Q: What does TASK give for ZnSrSi(11-20) (space group P6$_3$/mmc, #194) (thickness t = 8.5 Å)?
A: The CBM depth below vacuum is 2.5 eV.

Q: What does r²SCAN+rVV10 give for an atomically thin sheet of ZnSnSSe (space group P3m1, #156) (1L) (remark: doubtful)?
A: The CBM depth below vacuum is 3.8 eV.

Q: What does LAK give for SnGeSeTe(11-20) (space group R3m, #160) (thickness t = 4.2 Å)?
A: The CBM depth below vacuum is 3.8 eV.

Q: What does DFT (r2SCAN) give for FeCuSr$_2$O$_3$S(100) (space group P4/nmm, #129) (thickness t = 7.7 Å)?
A: The CBM depth below vacuum is 3.4 eV.

Task: estimate the r²SCAN+rVV10 result for a sheet of Sb2S3.
Answer: CBM depth below vacuum 4.1 eV

Task: estimate the MS-PBEl result for an atomically thin sheet of ZrSeTe (remark: doubtful).
Answer: CBM depth below vacuum 4.7 eV

Task: estimate the DFT (PBEsol) result for an atomically thin sheet of SiAsS.
Answer: CBM depth below vacuum 3.8 eV

Task: estimate the DFT (r2SCAN) result for an atomically thin sheet of SnGeSb$_4$Te$_8$ (space group C2/m, #12) (2-layer).
Answer: CBM depth below vacuum 4.2 eV

Q: What does r²SCAN+D3(BJ)-ATM give for In$_2$SrP$_2$(11-20) (space group R-3m, #166) (thickness t = 4.1 Å)?
A: The CBM depth below vacuum is 2.5 eV.

Task: estimate the optB86b-vdW result for an atomically thin sheet of nickel diselenide (space group P-3m1, #164) (1L).
Answer: CBM depth below vacuum 5.0 eV

Task: estimate the DFT (LDA) result for an atomically thin sheet of 2H-tungsten telluride (3-layer).
Answer: CBM depth below vacuum 3.9 eV

Q: What does DFT (LDA) give for calcium carbonate(001) (space group P-1, #2) (thickness t = 18.7 Å)?
A: The CBM depth below vacuum is 1.6 eV.

Q: What does DFT (r2SCAN) give for the (010) surface of CsTlF2 (space group C2/m) (8.3 Å film)?
A: The CBM depth below vacuum is 1.0 eV.

Task: estimate the MS0 result for ordered Ba$_{0.8}$Ca$_{0.2}$Te(11-20) (space group R-3m, #166) (thickness t = 9.6 Å).
Answer: CBM depth below vacuum 2.2 eV

Task: estimate the WC result for the (010) surface of LaPbO2Cl (space group P21/m) (8.2 Å film).
Answer: CBM depth below vacuum 2.1 eV

Q: What does DFT (PBEsol) give for Al$_3$Ga$_2$As$_3$Sb$_2$(100) (space group Imm2, #44) (thickness t = 8.3 Å)?
A: The CBM depth below vacuum is 4.2 eV.

Q: What does hybrid DFT (HSE06) give for TlY$_2$CsSe$_4$(11-20) (space group P-6m2, #187) (thickness t = 8.3 Å)?
A: The CBM depth below vacuum is 2.1 eV.

Q: What does r²SCAN+D4 give for an atomically thin sheet of bismuth(III) telluride (space group R3m, #160) (1L)?
A: The CBM depth below vacuum is 4.4 eV.
In the lab, Bi2Te3 (R-3m) shows an electron affinity of 5.2 eV.

Q: What does hybrid DFT (HSE06) give for TiZrMgO$_5$(100) (space group C2/m, #12) (thickness t = 10.0 Å)?
A: The CBM depth below vacuum is 3.8 eV.

Task: estimate the rVV10 result for an atomically thin sheet of InSbS$_3$ (space group C2/m, #12) (1L).
Answer: CBM depth below vacuum 4.9 eV

Task: estimate the r²SCAN+D3(BJ) result for an atomically thin sheet of Ga$_2$InTeSe$_2$ (space group Cm, #8) (2-layer) (remark: doubtful).
Answer: CBM depth below vacuum 3.8 eV

Q: What does DFT (r2SCAN) give for a sheet of ZnMoO4?
A: The CBM depth below vacuum is 4.6 eV.

Task: estimate the DFT (PBEsol) result for Mo$_3$BaTe$_3$(0001) (space group P6$_3$/m, #176) (thickness t = 4.6 Å).
Answer: CBM depth below vacuum 3.9 eV

Task: estimate the hybrid DFT (HSE06) result for ordered BaS$_{0.2}$Se$_{0.8}$(100) (space group Immm, #71) (thickness t = 6.9 Å).
Answer: CBM depth below vacuum 2.1 eV

Task: estimate the vdW-DF-C09 result for chlorine on the sulfur site (site 1 of 2) in a sheet of TiS$_2$I$_2$ (on 1 of 12 sublattice sites) (remark: doubtful).
Answer: CBM depth below vacuum 5.1 eV

Task: estimate the HISS result for an atomically thin sheet of AsP (space group P3m1, #156) (1L) (remark: doubtful: this k-mesh is coarse for a metal).
Answer: CBM depth below vacuum 4.0 eV

Q: What does r²SCAN+rVV10 give for Nb$_2$O$_2$F$_3$(001) (space group C2/c, #15) (thickness t = 10.7 Å)?
A: The CBM depth below vacuum is 3.7 eV.

Task: estimate the hybrid DFT (HSE06) result for rock-salt strontium sulphide(110) (space group Fm-3m, #225) (thickness t = 4.2 Å).
Answer: CBM depth below vacuum 1.7 eV

Q: What does DFT (r2SCAN) give for the (100) surface of CaBe2N2 (space group I4/mcm) (11.1 Å film)?
A: The CBM depth below vacuum is 2.8 eV.

Q: What does DFT (PBEsol) give for the (100) surface of PbO2 (space group Pnma) (4.1 Å film)?
A: The CBM depth below vacuum is 6.8 eV.

Task: estimate the r²SCAN+D3(BJ)+SOC result for the (010) surface of Sc2InN3 (space group Pmmn) (9.1 Å film).
Answer: CBM depth below vacuum 2.6 eV

Q: What does hybrid DFT (HSE06) give for the (100) surface of KAuCl2 (space group C2/m) (8.1 Å film)?
A: The CBM depth below vacuum is 2.2 eV.